Calculated properties

According to PBEsol, GaBAs2 (space group R3m) ((10-10)-plane biaxial strain: +2%) has a strain-induced change in total energy of 9.099 meV per atom and an average in-plane stress (tensile positive) of 3.945 GPa. According to MACE-MPA-0 (machine-learned potential), ordered Sn0.2Si0.8 (space group R3m) ((0001)-plane biaxial strain: +0.75%) has a strain-induced change in total energy of 1.169 meV per atom and an average in-plane stress (tensile positive) of 1.067 GPa. At the PBE level, InGaSeTe (space group Ima2) (biaxially strained by +1.5% in the (001) plane, cell otherwise fixed) shows a strain-induced change in total energy of 2.122 meV per atom and an average in-plane stress (tensile positive) of 0.824 GPa. According to PBEsol, SnGeSi2O8 (space group C2) ((001)-plane biaxial strain: +3%) (remark: doubtful: it includes the strain energy of another functional's geometry) has a strain-induced change in total energy of 6.385 meV per atom. At the PBEsol level, Y3ScIn2N6 (space group Pmmm) (+3% biaxial strain in the (001) plane, other dimensions held) shows a strain-induced change in total energy of 29.15 meV per atom and an average in-plane stress (tensile positive) of 11.23 GPa. At the GFN1-xTB (tight binding) level, Ga4P2AsSb (space group Pmm2) ((100)-plane biaxial strain: +1%) shows a strain-induced change in total energy of 1.913 meV per atom and an average in-plane stress (tensile positive) of 1.244 GPa. According to PBE, ordered Ge1.5Si1.5N4 (space group Pm) (+1% strain applied along the [100] axis) has a strain-induced change in total energy of 0.877 meV per atom and a uniaxial stress (+ tensile, − compressive) of 2.527 GPa. At the PET-OMat-S (machine-learned potential) level, CoNiSi2 (space group Pmn21) (biaxially strained by +2% in the (100) plane, cell otherwise fixed) shows a strain-induced change in total energy of 11.81 meV per atom and an average in-plane stress (tensile positive) of 7.665 GPa. According to MACE-MPA-0 (machine-learned potential), Cu2AgSn (space group Fm-3m) (biaxially strained by +2.25% in the (001) plane, cell otherwise fixed) has a strain-induced change in total energy of 8.936 meV per atom and an average in-plane stress (tensile positive) of 3.741 GPa. At the PBEsol level, kappa-Fe3AlC (biaxially strained by -2.25% in the (110) plane, cell otherwise fixed) (remark: doubtful) shows a strain-induced change in total energy of 13.78 meV per atom. According to Stillinger-Weber (force field), zinc-blende CdTe ((110)-plane biaxial strain: -1%) has a strain-induced change in total energy of 1.198 meV per atom and an average in-plane stress (tensile positive) of -0.559 GPa. According to PBE, rhombohedral LaGaO3 (space group R-3c) ((0001)-plane biaxial strain: +2.4%) has a strain-induced change in total energy of 14.01 meV per atom and an average in-plane stress (tensile positive) of 7.696 GPa. According to r2SCAN, Sc2InAl3Mg3O12 (space group Cm) ((001)-plane biaxial strain: +0.5%) has a strain-induced change in total energy of 0.440 meV per atom and an average in-plane stress (tensile positive) of 1.524 GPa. According to PBEsol, Ge2Sb2Te5 (space group Cm) (biaxially strained by +3% in the (001) plane, cell otherwise fixed) (remark: doubtful) has a strain-induced change in total energy of 16.39 meV per atom. According to PET-OMAD-S (machine-learned potential), In5AlP5As (space group P3m1) (+1.6% strain applied along the [1-100] axis) has a strain-induced change in total energy of 1.699 meV per atom and a uniaxial stress (+ tensile, − compressive) of 1.355 GPa. According to PET-OMAD-S (machine-learned potential), CsPbSnI5 (space group Fmmm) (+0.5% strain applied along the [010] axis) has a strain-induced change in total energy of 0.092 meV per atom and a uniaxial stress (+ tensile, − compressive) of 0.151 GPa. At the PET-OMat-S (machine-learned potential) level, rock-salt TiC (space group Fm-3m) ((111)-plane biaxial strain: +2%) shows a strain-induced change in total energy of 11.80 meV per atom and an average in-plane stress (tensile positive) of 9.129 GPa. According to Tersoff (force field), SiO2 (space group P6222) (-2% biaxial strain in the (0001) plane) has a strain-induced change in total energy of 3.674 meV per atom and an average in-plane stress (tensile positive) of -2.049 GPa. According to PET-OMAD-S (machine-learned potential), PdPtTe2 (space group P-3m1) (+2.4% uniaxial strain along [1-100], other dimensions held) has a strain-induced change in total energy of 5.323 meV per atom and a uniaxial stress (+ tensile, − compressive) of 3.381 GPa. According to PET-OMat-S (machine-learned potential), Zn2SSe (space group Cm) (+5.4% shear strain between [001] and [010]) has a strain-induced change in total energy of 5.558 meV per atom and a shear stress τ of 1.506 GPa. At the MACE-MPA-0 (machine-learned potential) level, Sc6InN7 (space group R-3m) ((0001)-plane biaxial strain: +3%) shows a strain-induced change in total energy of 28.44 meV per atom and an average in-plane stress (tensile positive) of 12.40 GPa. According to PET-OMat-S (machine-learned potential), Zn3As2 (space group Ia-3) ((001)-plane biaxial strain: +1%) has a strain-induced change in total energy of 0.994 meV per atom and an average in-plane stress (tensile positive) of 0.732 GPa. At the PBEsol level, HfCo6Ge6 (space group P6/mmm) (+2.4% biaxial strain in the (0001) plane, other dimensions held) (remark: doubtful) shows a strain-induced change in total energy of 17.84 meV per atom. At the MACE-MPA-0 (machine-learned potential) level, Co2NiSi6 (space group Immm) (+1% strain applied along the [001] axis) shows a strain-induced change in total energy of 0.805 meV per atom and a uniaxial stress (+ tensile, − compressive) of 1.979 GPa.